First-principles data

We ran ωB97M-V//ωB97X-D3(BJ) on the gas-phase dissociation ZnMe(OCH2CF3)⁺ → ZnMe⁺ + OCH2CF3 (remark: not checked against measurements) and found that its dissociation energy at 0 K is 1.59 eV.

We ran rev-vdW-DF2 on an ordered monolayer of the phosphonic acid C12H27O3P (R-PO(OH)2 → RPO3* + H2, R = dodecyl) on clean molybdenum (110) surface (remark: not checked against measurements; a small difference, which magnifies errors) and found that its reaction energy per added molecule (on going from 3.58 to 4.09 per nm², negative if favourable) is -3.3 eV and its reaction energy per added molecule (on going from 4.09 to 4.77 per nm², negative if favourable) is -3.9 eV.

We ran HSE06 on r²SCAN geometries on 1/2[1-10](111) slip in silicon carbide (SiC) (space group #216) (shuffle plane, n-type with a carrier density of 2×10²⁰ cm⁻³) (remark: not checked against measurements) and found that its unstable stacking fault energy (also relaxed sideways) is 3826 mJ/m².

We ran optB86b-vdW on r²SCAN geometries on vacancy-assisted Ni migration in diniobium nitride (Nb2N) (space group #162) (Nb-site substitutional–vacancy pair, vacancy also on the Nb site) (remark: not checked against measurements) and found that its solute-vacancy binding energy (positive if they attract) is 0.39 eV.

We ran ωB97M-V//ωB97X-D3(BJ) on dissociative electron attachment to gas-phase SO2F yielding O⁻ and SOF (remark: not checked against measurements) and found that its thermochemical threshold energy at 0 K is 2.12 eV.

We ran r²SCAN on the 12 O atoms (those within 4 Å of the defect) at interstitial H (charge -1; as H on metal; nearest metals Zn at 1.8 Å, In at 1.9 Å, Zn at 2.5 Å, In at 3.4 Å and Zn at 3.5 Å) in a-InGaZnO4 (cooling rate 3 K/ps) (remark: not checked against measurements; a learned potential made the glass; usually not the lowest form at this charge; includes a lasting rearrangement of the glass; without the cell's charged background, about 0.2 eV higher per unit of positive charge) and found that its mean initial-state O 1s binding-energy shift (relative to the same atoms without the defect) is 0.13 eV.

We ran PBE0-D3(BJ)//ωB97X-D3(BJ) on the gas-phase dissociative ionization e⁻ + Ru(EtCp)(dmpd) → Ru(EtCp)⁺ + dmpd + 2 e⁻ (dmpd: 2,4-dimethylpentadienyl) (remark: not checked against measurements) and found that its thermochemical threshold energy at 0 K is 10.61 eV.

When the C_Al-N_O complex in corundum (alumina) (charge -1, spin 1/2, about C1 symmetry, nucleus: Al with 5 O at 1.87 to 1.99 Å and 1 N at 2.01 Å, 2.87 Å from the atom with the most spin) is calculated with HSE06 (remark: this charge is never the stable one; the isotropic part lacks core polarization), the isotropic ²⁷Al hyperfine coupling a is 38.9 MHz and the axial ²⁷Al hyperfine coupling b (A∥ = a + 2b) is 3.04 MHz.

We ran ωB97M-V//ωB97X-D3(BJ) on the gas-phase dissociative ionization e⁻ + SeMe(CF3) → SeMe⁺ + CF3 + 2 e⁻ (remark: not checked against measurements) and found that its thermochemical threshold energy at 0 K is 11.63 eV.

When the ligand transfer F* + BCl3 → Cl* + BFCl2, which hands Cl to a top Ga atom (originally bonded to 3 F and 2 O; already with 1 Cl in place of as many F) on fluorinated β-Ga2O3 (010) surface with an F coverage of 11.6 nm⁻² (cell area 1.37 nm²) is calculated with r²SCAN+rVV10 (remark: not checked against measurements; the ligand ends on another atom; the surface is metastable, as it has a lower form), the reaction energy (from the separated reactants to the separated products) is -0.93 eV.

When interstitial H next to interstitial N in wurtzite AlN (space group P63mc) (charge 0, C1 symmetry, local vibrational mode: the 3rd highest of 4, mainly a stretch of N-N) is calculated with r²SCAN, the isotope shift of the harmonic wavenumber (¹⁵N in place of ¹⁴N at the defect's N) is -22.6 cm-1 and the isotope shift of the harmonic wavenumber (¹⁵N in place of ¹⁴N at an N 1.46 Å from the defect's N) is -12.2 cm-1.

When the polar dissociation of an isolated InCl2(NH3) molecule to InCl(NH3)⁺ and Cl⁻ by electron impact is calculated with PBE0-D3(BJ)//ωB97X-D3(BJ) (remark: not checked against measurements), the thermochemical threshold energy at 0 K is 6.88 eV.